First-principles data

Task: estimate the r2SCAN result for CaCN$_2$ [I4/mcm, No. 140].
Answer: E$_{form}$ -0.93 eV atom⁻¹
Measurements on CaCN2 (R-3m) find a formation enthalpy of -0.911 eV/atom (298 K).

Q: What does r2SCAN give for LaYIr3Si [R-3m]?
A: The E$_{form}$ is -0.92 eV atom⁻¹.

Q: What does r2SCAN give for Ag$_3$VO$_4$ [R3m, No. 160]?
A: The E$_{form}$ is -1.23 eV atom⁻¹.

Q: What does r2SCAN give for Sr$_2$(CN$_2$)Cl$_2$ [C2/m, No. 12]?
A: The E$_{form}$ is -1.82 eV atom⁻¹.

Q: What does r2SCAN give for Heusler ScPd$_2$Al [Fm$\bar{3}$m, No. 225]?
A: The E$_{form}$ is -0.96 eV atom⁻¹.

Task: estimate the r2SCAN+rVV10 result for NaCaFe$_4$P$_4$ [P4/mmm, No. 123] (no spin).
Answer: E$_{form}$ -0.57 eV atom⁻¹

Task: estimate the r2SCAN+rVV10 result for Cs$_2$HgSnPo$_4$ [P4/nbm, No. 125].
Answer: E$_{form}$ -0.57 eV atom⁻¹

Task: estimate the HSE06+D3 result for LiCdI$_3$ [P3m1, No. 156].
Answer: E$_{form}$ -0.91 eV atom⁻¹

Task: estimate the r2SCAN result for MnP [P-6m2].
Answer: E$_{form}$ -0.40 eV atom⁻¹
When MnP (Pnma) is measured, the formation enthalpy is -27 kcal/mol (298 K).

Q: What does r2SCAN+U give for SnWO$_4$ [Cmcm, No. 63]?
A: The E$_{form}$ is -1.81 eV atom⁻¹.
As measured, SnWO4 (phase not stated) has a formation enthalpy of -1163 kJ/mol (298 K).

Q: What does HSEsol give for tetragonal double perovskite Sr$_2$ZnWO$_6$?
A: The E$_{form}$ is -2.60 eV atom⁻¹.

Q: What does r2SCAN give for Re4As6S3 [R3m]?
A: The E$_{form}$ is -0.35 eV atom⁻¹.

Q: What does r2SCAN give for V$_3$Ni$_3$Pt$_4$Be$_2$ [I$\bar{4}$m2, No. 119]?
A: The E$_{form}$ is -0.38 eV atom⁻¹.

Task: estimate the r2SCAN result for Hf$_3$Os$_3$BeSi$_2$ [P$\bar{6}$2m, No. 189].
Answer: E$_{form}$ -0.86 eV atom⁻¹

Task: estimate the r2SCAN result for Y$_2$MnCo$_3$ [C2/m, No. 12].
Answer: E$_{form}$ -0.10 eV atom⁻¹

Task: estimate the r2SCAN result for Ti$_3$Fe$_3$C [P4/nmm, No. 129].
Answer: E$_{form}$ -0.35 eV atom⁻¹

Q: What does r2SCAN+rVV10 give for C$_3$N$_4$ [R3m, No. 160]?
A: The E$_{form}$ is 0.27 eV atom⁻¹.

Q: What does r2SCAN give for Y$_3$Ge [Cmcm, No. 63]?
A: The E$_{form}$ is -0.59 eV atom⁻¹.

Task: estimate the r2SCAN result for Ni2TeSe3 [P21].
Answer: E$_{form}$ -0.27 eV atom⁻¹

Q: What does HSE06 give for Cs$_2$LiGaF$_6$ [P$\bar{3}$m1, No. 164]?
A: The E$_{form}$ is -2.95 eV atom⁻¹.

Q: What does r2SCAN give for Cs2MgSn [Cmcm] (no spin)?
A: The E$_{form}$ is -0.25 eV atom⁻¹.

Q: What does r2SCAN+rVV10 give for SmBiS [P4/nmm, No. 129]?
A: The E$_{form}$ is -1.48 eV atom⁻¹.

Task: estimate the r2SCAN result for Lu2MnS4 [Fd-3m].
Answer: E$_{form}$ -1.99 eV atom⁻¹

Q: What does r2SCAN+U+rVV10 give for Fe2TiCl6 [C2/m]?
A: The E$_{form}$ is -1.44 eV atom⁻¹.

Q: What does r2SCAN give for CsCuF3 [I4/mcm]?
A: The E$_{form}$ is -2.35 eV atom⁻¹.

Task: estimate the r2SCAN+U result for CoAu$_2$CrO$_4$ [P$\bar{3}$m1, No. 164].
Answer: E$_{form}$ -1.21 eV atom⁻¹

Q: What does r2SCAN give for Lu2Pd2Pb [P4/mbm]?
A: The E$_{form}$ is -0.85 eV atom⁻¹.

Task: estimate the r2SCAN+rVV10 result for Pb$_2$InBr$_4$Cl [I4/mcm, No. 140].
Answer: E$_{form}$ -1.06 eV atom⁻¹

Q: What does r2SCAN give for orthorhombic Ti$_3$Sn?
A: The E$_{form}$ is -0.33 eV atom⁻¹.

Task: estimate the HSEsol result for SrH [P$\bar{3}$m1, No. 164].
Answer: E$_{form}$ -0.42 eV atom⁻¹

Q: What does r2SCAN give for Pt15Al4B [P4mm]?
A: The E$_{form}$ is -0.55 eV atom⁻¹.

Q: What does r2SCAN give for Ti$_6$InPb [R$\bar{3}$m, No. 166]?
A: The E$_{form}$ is -0.09 eV atom⁻¹.